Simulation summary

* NH4H2PO2 in Cmme: HSE06 hybrid DFT calculated direct band gap 6.70 eV, calculated band gap with SOC 6.64 eV
* orthorhombic Cu2SiTe2Se in Cmc21: HSE06 hybrid DFT calculated direct band gap 1.20 eV, calculated band gap with SOC 0.95 eV, calculated smallest direct gap including spin–orbit coupling (SOC) 1.12 eV
* monoclinic Na2CaNiF6 in P21/c: r2SCAN+U calculated direct band gap 5.49 eV
* orthorhombic AgInHfS3 in Cmcm: HSE06 hybrid DFT calculated direct band gap 1.37 eV, calculated band gap with SOC 1.33 eV, calculated smallest direct gap including spin–orbit coupling (SOC) 1.36 eV
* C8H3NOS2 in P21/c: HSE06 hybrid DFT calculated direct band gap 3.71 eV, calculated band gap with SOC 3.58 eV
* monoclinic TiNb2O7 in Cm: HSE06 hybrid DFT calculated direct band gap 3.80 eV, calculated band gap with SOC 3.54 eV
* Al2BiSb in I-42d: GW (G0W0 from r2SCAN) calculated direct band gap 1.45 eV, spectral weight of the quasiparticle peak at the VBM 0.77, quasiparticle weight at the conduction band minimum 0.78, calculated band gap with SOC 1.06 eV, calculated smallest direct gap including spin–orbit coupling (SOC) 1.06 eV
* orthorhombic Rb2KAlP2 in Ibam: HSE06 hybrid DFT calculated direct band gap 1.64 eV, calculated band gap with SOC 1.64 eV
* monoclinic K2TlMoCl8 in P2/m: HSE06 hybrid DFT calculated direct band gap 1.75 eV
* monoclinic C8H12I2 in C2/c: HSE06 hybrid DFT calculated direct band gap 4.20 eV, calculated band gap with SOC 4.01 eV, calculated smallest direct gap including spin–orbit coupling (SOC) 4.10 eV
* monoclinic Cs3KTc2O8 in C2/m: HSE06 hybrid DFT calculated direct band gap 1.56 eV
* monoclinic C8H7KO2Se in P21/c: HSE06 hybrid DFT calculated direct band gap 3.91 eV, calculated band gap with SOC 3.87 eV
* orthorhombic Ba2InTiSe5 in Cmc21: HSE06 hybrid DFT calculated direct band gap 2.00 eV
* orthorhombic Na2PbBr4 in Cmmm: HSE06 hybrid DFT calculated direct band gap 4.21 eV, calculated band gap with SOC 3.54 eV, calculated smallest direct gap including spin–orbit coupling (SOC) 3.69 eV
* monoclinic Ag3RhF7 in Cm: HSE06 hybrid DFT calculated direct band gap 0.40 eV
* rhombohedral CsPt2S3 in R-3m: HSE06 hybrid DFT calculated direct band gap 2.20 eV, calculated band gap with SOC 2.07 eV, calculated smallest direct gap including spin–orbit coupling (SOC) 2.07 eV
* C26H34N2O4 in P-1: HSE06 hybrid DFT calculated direct band gap 2.97 eV, calculated band gap with SOC 2.95 eV
* tetragonal K10O3I4 in I4/mmm: HSE06 hybrid DFT calculated direct band gap 2.43 eV, calculated band gap with SOC 2.41 eV, calculated smallest direct gap including spin–orbit coupling (SOC) 2.41 eV
* MgWO4 in Pbcn: HSE06 hybrid DFT calculated direct band gap 4.46 eV, calculated band gap with SOC 4.36 eV, calculated smallest direct gap including spin–orbit coupling (SOC) 4.38 eV [lab value: MgWO4 (wolframite, P2/c): band gap 4.06 eV (direct, optical absorption)]
* trigonal MnSnTeO6 in P-31c: HSE06 hybrid DFT calculated direct band gap 2.93 eV, calculated band gap with SOC 2.93 eV
* monoclinic LiSr2InB4O10 in P21/c: HSE06 hybrid DFT calculated direct band gap 5.87 eV, calculated band gap with SOC 5.86 eV
* tetragonal K2SrI2Cl2 in I4/mmm: r2SCAN+rVV10 calculated direct band gap 4.31 eV, calculated band gap with SOC 4.01 eV
* orthorhombic Ba2SiO4 in Pnma: HSE06 hybrid DFT calculated direct band gap 4.55 eV, calculated band gap with SOC 4.55 eV
* RbBe2AsH2 in Cmcm: HSE06 hybrid DFT calculated direct band gap 3.23 eV, calculated band gap with SOC 3.07 eV